DFT results

Formula	Space group	Theory	net magnetization [μB/atom]	experiment
VCl2I2	Cmmm	rev-vdW-DF2	0.20	-
RhFe	Cmmm	vdW-DF2	1.69	RhFe (CsCl-type, Pm-3m): saturation moment per atom 1.85 μB (polycrystal, 52.0 at.% Rh; high-temperature ferromagnetic phase, extrapolated to 0 K, magnetization)
NdPt2Si2	I4/mmm	PBEsol	0.68	-
VNbO4	P21	PBEsol	0.33	-